When Ba2 C2 Te1 in C2/m is calculated with r2SCAN+D3(BJ)-ATM, the formation energy is -0.93 eV/atom.
When Hg1 Mg2 S1 Se2 in P3m1 is calculated with PBEsol, the formation energy is -0.92 eV/atom.
When Sn1 Zr1 in P4/mmm is calculated with r²SCAN, the formation energy is -0.45 eV/atom.
When Os1 Sb4 Si4 in P1 is calculated with PET-OMAD-S (machine-learned potential) (remark: without LO-TO splitting), the highest zone-center phonon frequency is 408 cm-1.
When geikielite (MgTiO₃) in R3̄ is calculated with LDA, the computed smallest direct gap is 3.667 eV. Experiment gives it a band gap of 3.7 eV (geikielite).
When P3 Sc4 Se1 in I4/mmm is calculated with PBEsol, the elastic constant C33 is 240.3 GPa, the elastic constant C44 is 52.58 GPa, the Poisson's ratio (Hill average) is 0.222, the longitudinal speed of sound in a polycrystal is 7.028 km/s, the transverse speed of sound in a polycrystal is 4.202 km/s and the elastic Debye temperature is 524.0 K.
We ran PBEsol on SrCuP in F-43m and found that its hole mass (harmonic mean over directions) is 0.269 m_e.
When Ga2 Mg3 O6 in R3m (-2.4% biaxial strain parallel to (0001)) is calculated with TASK, the computed smallest direct gap is 4.851 eV.
When Mg2AuIn in P4/mmm is calculated with PET-OMAD-S (machine-learned potential), the shear modulus (Hill average) is 22.73 GPa, the Young's modulus (Hill average) is 61.01 GPa, the elastic constant C11 is 96.10 GPa, the elastic constant C12 is 37.79 GPa, the elastic constant C13 is 57.84 GPa and the elastic constant C33 is 79.89 GPa.
When O2 Pd1 in R3̄m is calculated with HSE06+D3, the computed smallest direct gap is 3.177 eV.
When Ag1 C1 N1 O1 in Cmcm is calculated with r2SCAN+D3(BJ) (remark: without LO-TO splitting), the highest zone-center phonon frequency is 2219 cm-1.
When Al3 Y2 Zn1 in P3m1 (in the Y₂ZnGa₃ lattice) is calculated with PBEsol, the resistivity times mean free path, ρλ (along c) is 20.51 10⁻¹⁶ Ω m².
We ran PET-OMat-S (machine-learned potential) on Cs4TlICl4 in I4/m and found that its volume is 45.2 Å³/atom.
We ran optPBE-vdW on Al2 As3 Ga1 in I4̄m2 and found that its volume is 23.8 Å³/atom.
When Al1 F6 Ir1 in R3̄ is calculated with r²SCAN, the volume is 11.3 Å³/atom.
When Al1 Ni2 Pd1 in P4/mmm (at p = 5 GPa) is calculated with PBEsol, the computed band gap is 0.00 eV.